Computed values

crystal	symmetry	case	expt.	method	remark	result
protoenstatite (MgSiO₃)	-	Li at the Mg position (Li_Mg)	-	the study of a defect (r2SCAN, against HSE06's band edges, with one trapped carrier's self-interaction removed)	-	defect formation energy at mid-gap under the most favorable growth conditions -0.11 eV
Li6AuTl	R-3m	-	-	r2SCAN+rVV10	-	formation energy -0.3 eV/atom
Cu₂HgSiTe₂S₂	#5	-	-	the study of doping limits (r2SCAN, against HSE06's band edges)	-	n-type pinning energy below the CBM 0.652 eV; p-type doping limit above the VBM -0.27 eV
GeCl	R-3m	-	-	DFT (r2SCAN)	-	bulk modulus B_0 14 GPa
CaPtSi₃	#107	(100) surface plane	-	DFT (r2SCAN)	-	surface energy 1.0 J/m^2
Sc₂BC₂	#139	-	-	optB86b-vdW	-	computed band gap 0.0 eV
NiPdSi₂	#11	(011) surface plane, treated as non-magnetic	-	DFT (r2SCAN)	-	work function φ 4.8 eV
Sm₂Te₅	#63	-	-	r2SCAN+rVV10	4f moments left out	net magnetization 0.0 μ_B/atom
ordered Hg₀.₅Zn₀.₅S	#160	-	-	hybrid DFT (HSE06)	-	computed band gap 1.4 eV
Ce₃GeTe₂	#12	-	-	r2SCAN+rVV10	-	degree of elongation of the equilibrium particle shape 1; flatness of the equilibrium crystal habit 1.004; mean surface energy of the equilibrium morphology 0.72 J/m^2; energy of formation of a 5 nm nanocrystal -1.291 eV/atom
Cu2CdSiS4	Pmn21	-	-	DFT (r2SCAN)	-	high-frequency dielectric constant ε_∞ (r2SCAN) 6.72
In2O2(TeO3)	P21/c	(110) surface	-	DFT (r2SCAN)	-	surface energy 0.8 J/m^2
Ti₃TaN₄	#221	(100) surface plane	-	the study of adsorption in HSE06 (starting from r2SCAN's structures)	-	HSE06 adsorption energy of H -0.42 eV; OH adsorption energy (HSE06) -1.243 eV; atomic hydrogen adsorption energy minus OH adsorption energy with the HSE06 hybrid functional 0.82 eV
Li₂HfWO₆	#146	-	-	DFT (r2SCAN)	-	bulk modulus B_0 127 GPa
La₃Ir₂O₁₀	#12	-	-	DFT (r2SCAN)	-	highest magnetic moment on any atom 0.55 Bohr magnetons; magnetisation μ_0M 0.00 T; E(lowest non-FM order) − E(FM) -15.4 meV per magnetic atom
HfTaN₂	#57	selenium dissolved at low concentration	-	DFT (PBEsol)	-	E_sol(Se_N) 3.41 eV; E_sol(Se_N) at the solubility limit 4.60 eV; relaxation volume of Se on the N site 14.4 Å^3
Cd₄SiS₆	#9	-	density 4.41 g/cm³ (monoclinic, direct density measurement)	r2SCAN+rVV10	-	calculated density 4.42 g/cc; energy above the convex hull of competing phases -18 meV per atom; E_coh 3.40 eV/atom
Sr5CaO6	C2/m	(131) surface	-	DFT (r2SCAN)	-	surface energy 0.6 J/m^2
GdFe₄B	#191	(213̄1) surface plane	-	DFT (r2SCAN)	-	surface energy 2.3 J/m^2
Ca₃Al₃SbSi₂O₁₄	#150	-	-	an estimate of Ce³⁺'s light (r2SCAN+U ΔSCF and a learned potential's force constants, scaled to measurement)	-	estimated photon energy of 5d → 4f emission from trivalent cerium 3.22 eV
YCu4Zn2	I4/mmm	-	-	DFT (PBEsol)	-	average volume per atom 14 Å3/atom
ordered Hg₀.₅Cd₀.₅Te	#115	(100) surface plane	-	r2SCAN+rVV10	-	surface energy 0.3 J/m^2
LiAg₃Mn₂O₆	#12	-	-	r2SCAN+U	-	calculated density 6.53 g/cc; energy above the convex hull of competing phases -68 meV per atom
Ag₂ZnSnS₄	#121	-	-	HSE06 with spin-orbit coupling where it matters, at 300 K	-	HSE06 hole DOS mass 1.43 m₀
Cu₃TaSe₂S₂	#35	(110) surface plane, atoms: as cut	-	r2SCAN+rVV10	-	ionization energy (IE) calculated with a semilocal XC functional 4.47 eV; semilocal electron affinity χ = E_vac − E_C 2.63 eV
beta-Ga₂Se₃	-	-	band gap 2.04 eV (β, 77 K, indirect, electroabsorption)	r2SCANh	-	computed band gap 2.2 eV
CaIn₂F₈	#12	-	-	r2SCAN+rVV10	-	shear modulus of elasticity 26 GPa; E 69 GPa
Sc₄Ag₃In	#166	-	-	DFT (r2SCAN)	-	calculated density 6.24 g/cc; energy above the convex hull of competing phases 14 meV per atom; E_coh 3.73 eV/atom; N(E_F) 0.76 per eV per atom
Nb₂Co₁₂P₇	#174	-	-	DFT (r2SCAN)	-	net magnetization 0.5 μ_B/atom
Pd₇In	#139	-	-	revTPSS	-	average volume per atom 15 Å3/atom
CaMg₇Cd₁₆Se₁₆S₈	#6	-	-	HSEsol	-	formation energy -1.0 eV/atom
ZnSnSb₂	#122	-	-	HSEsol	-	net magnetization 0.0 μ_B/atom